r2SCAN+rVV10 predicts that LaBrCl$_2$ (#11) has a ΔH$_f$ of -2.68 eV atom⁻¹. r²SCAN predicts that Nb15In (Pm-3m) has a ΔH$_f$ of -0.01 eV atom⁻¹. r²SCAN gives Y$_5$Co$_5$Ga (#63) a ΔH$_f$ of -0.20 eV atom⁻¹. r²SCAN predicts that MgAg$_6$Zn$_6$ (#71) has a ΔH$_f$ of -0.07 eV atom⁻¹. r²SCAN predicts that AgScMo$_2$O$_8$ (#164) has a ΔH$_f$ of -2.25 eV atom⁻¹. r2SCAN+rVV10 predicts that Ag$_6$I$_5$Cl (#156) has a ΔH$_f$ of -0.31 eV atom⁻¹. r²SCAN gives CuNiRhS4 (Imma) a ΔH$_f$ of -0.51 eV atom⁻¹. r²SCAN gives Sr$_5$Si$_3$F (#140) a ΔH$_f$ of -1.11 eV atom⁻¹. r2SCAN+U gives Cu$_2$Mg$_3$(PO$_4$)$_3$ (#15) a ΔH$_f$ of -2.51 eV atom⁻¹. r²SCAN predicts that MnNi$_2$Pt$_3$ (#65) has a ΔH$_f$ of -0.33 eV atom⁻¹. r²SCAN gives La$_4$Mg$_3$Co (#123) a ΔH$_f$ of -0.07 eV atom⁻¹. r²SCAN predicts that Ca$_2$Ru$_3$Ir$_2$B$_4$ (#69) has a ΔH$_f$ of -0.48 eV atom⁻¹. r2SCAN+rVV10 gives Ta$_2$WSe$_2$S$_4$ (#156) a ΔH$_f$ of -1.00 eV atom⁻¹. r²SCAN predicts that UNi$_2$P$_2$ (#139) has a ΔH$_f$ of -0.90 eV atom⁻¹. r²SCAN predicts that Ba6Ga5 (Immm) has a ΔH$_f$ of -0.34 eV atom⁻¹. r2SCAN+rVV10 gives RbPbTmCl$_6$ (#149) a ΔH$_f$ of -2.19 eV atom⁻¹. r²SCAN gives Hf2V3Pt (R-3m) a ΔH$_f$ of -0.48 eV atom⁻¹. r²SCAN predicts that MgPt$_4$Ga$_2$Al (#166) has a ΔH$_f$ of -0.79 eV atom⁻¹. r2SCAN+rVV10 gives Ni3FeSe8 (C2/m) a ΔH$_f$ of -0.31 eV atom⁻¹. r2SCAN+rVV10 predicts that C11H11NO2 (P21/m) has a ΔH$_f$ of -0.13 eV atom⁻¹. r²SCAN predicts that Na$_2$MgF$_4$ (#55) has a ΔH$_f$ of -3.34 eV atom⁻¹. r²SCAN predicts that Sr$_2$CuTaO$_6$ (#225) has a ΔH$_f$ of -2.63 eV atom⁻¹. r2SCAN+rVV10 predicts that CsLiHgBr$_4$ (#11) has a ΔH$_f$ of -1.31 eV atom⁻¹. r²SCAN predicts that Hf$_2$Rh$_2$Au (#127) has a ΔH$_f$ of -0.78 eV atom⁻¹.